Simulation summary

the gas-phase addition WO2Cl2 + NH3 → WO(NH2)(OH)Cl2
functional: CCSD(T)//ωB97X-D3(BJ)
remark: not checked against measurements; its basis overbinds saddles with such heavy atoms, so the barrier is probably too low
enthalpy barrier at 298 K with respect to the free reactants on the singlet potential energy surface: 75.6 kJ/mol

amorphous oxide with a metal composition of In:Ga:Zn = 4:1:1, In atom (neighbours O at 2.11, 2.13, 2.15, 2.18 and 2.19 Å; nearest metal In at 3.01 Å; 2.7 Å from the defect) at an O vacancy (charge +1; the missing O was bonded to 3 In; nearest metals In at 1.8 Å, In at 2.3 Å, In at 2.7 Å, In at 3.8 Å and In at 3.9 Å)
functional: r2SCAN
remark: not checked against measurements; a learned potential made the glass; it may ionize in a larger cell; this method's Ga and In couplings were 30 to 70% too small in two measured radicals; the isotropic part lacks core polarization; this form is never the stable one in HSE06
¹¹⁵In Fermi contact hyperfine coupling: 203 MHz
¹¹⁵In HFCC (smallest-magnitude principal component): 196 MHz
intermediate-magnitude principal value of the ¹¹⁵In hyperfine tensor: 196 MHz
strongest principal hyperfine coupling to the indium-115 nucleus: 216 MHz

additional aluminum atom in the amorphous MgSiO3 matrix, charge state q = +3, arithmetic mean over cells
functional: PBEsol on r2SCAN geometries
remark: not checked against measurements; a learned potential made the glass; a lower path may be missing
effective migration barrier over 10 Å, measured from the lowest site: 3.84 eV

bare GaN(10-10) surface, surface Ga atom (bonded to 3 N, and to S of the adsorbate; 0.1 Å above the adsorbate-free surface's top heavy atom) beside reacted EtSH (split into C2H5S (on Ga) and H (on N)), 1.01 nm⁻² coverage
functional: r2SCAN+rVV10
remark: other products may be lower
shortest Ga–N bond: 1.95 Å
longest Ga–N bond length: 1.97 Å
length of the Ga-S bond to the adsorbed species: 2.23 Å

intermediate in the aqueous cleavage of the Si-C bond of Si(CH2SiH3)(OH)2-CH2SiH3 (a cluster model of SiC or SiCO) by OH⁻, 3 further explicit waters, etchant at 1 mol/L, associative path; at this point: adduct
functional: ωB97M-V/SMD//B3LYP-D4
Si-C Wiberg bond order (bond to the leaving group): 0.76
IAO atomic charge at the Si centre: 1.65 e
IAO charge q(C) of the leaving atom: -1.08 e

tricarbonyl(2,3-dimethylbutadiene)ruthenium adsorbed on amorphous HfO2 with 6.7 OH per nm², coverage 0.84 per nm², intact
functional: r2SCAN+rVV10
remark: one small patch, and a learned potential made the glass
surface preparation energy (distortion to the adsorption geometry): 0.02 eV
E(adsorbate in adsorbed geometry) − E(relaxed free adsorbate): 0.03 eV
adsorbate-surface interaction energy relative to the deformed fragments: -1.11 eV
dispersion component of the adsorption energy from the nonlocal correlation functional: -0.73 eV

Sr4Bi3 [I-43d], r2SCAN structure
functional: PBEsol
remark: without dispersion, so weakly bound layers or chains may lie too far apart
average carrier speed at the Fermi level: 2.38 ×10⁵ m/s

amorphous SiO2 with 4.1 OH per nm², reaction O-H* + Mo(C6H6)2 → O-Mo(C6H6)(C6H6·H)* at a full inhibitor layer of bis(dimethylamino)dimethylsilane (bound by SiMe2(NMe2)2 + H* → SiC4H12N* + C2H7N; 2.1 per nm²), 1.45 nm² cell
functional: r2SCAN+rVV10
remark: one patch of a glass that a learned potential made; the slab has a lower form
QTAIM charge of the reacting O atom at the transition state: -1.50 e
QTAIM charge of the reacting H atom at the transition state: 0.41 e
QTAIM charge of the reacting Mo atom at the transition state: 1.28 e
QTAIM charge of the reacting C atom at the transition state: -0.32 e

subsurface interstitial O under the Al/Rh-terminated RhAl(110) surface, the most weakly bound atom of an adsorbed layer of 5.3 O atoms/nm² (4 per cell), with the others left on the surface, most stable site up to 2.15 Å deep
functional: rev-vdW-DF2
remark: this method missed its lab check on pure metals
E − E(O on surface): 2.13 eV

a free-standing (-111) film of 5 cation layers cut from monoclinic (P21/c) Hf0.5Zr0.5O2, Hf and Zr in alternate planes, with 6 H2O taken up on each face per 44 Å² cell
functional: PBEsol on r2SCAN+rVV10 geometries
remark: the same calculation in r2SCAN+rVV10 missed its lab check
surface energy (mean of both faces, relative to the crystal and free H2O at 0 K): -1.03 J m⁻²
integral adsorption energy per H2O, starting from the uncovered film (negative for exothermic uptake): -0.987 eV

hydrolysis of the Ge-Ge bond in GeH2F-GeH3 (a cluster model of germanium) in aqueous solution, microsolvated by 3 additional waters, in pure water, associative channel, not the lowest located
functional: PBE0-D3(BJ)/SMD//B3LYP-D4
remark: this method missed its lab check; rough, as a constrained structure stands in for a saddle; ωB97M-V's barriers for Ge and SiGe are far above those from measured etch rates
Gibbs free energy barrier at 25 °C (largest rise from the reactants or any preceding minimum): 147.9 kJ/mol

La4Pb3 [I-43d], r2SCAN structure
functional: HSE06 + Boltzmann transport with a constant mean free path
remark: not checked against measurements; its Fermi surface is small, so slight doping could change this greatly; it has a gap, or nearly one, in some functional, so may be no metal
orbital MR (B ⊥ I, Bλ = 100 T nm, three-axis average): 11 %
orbital MR (B ⊥ I, Bλ = 1000 T nm, three-axis average): 360 %
three-axis-averaged longitudinal orbital magnetoresistance at Bλ = 100 T·nm: 1.4 %
three-axis-averaged longitudinal orbital magnetoresistance at Bλ = 1000 T·nm: 9.6 %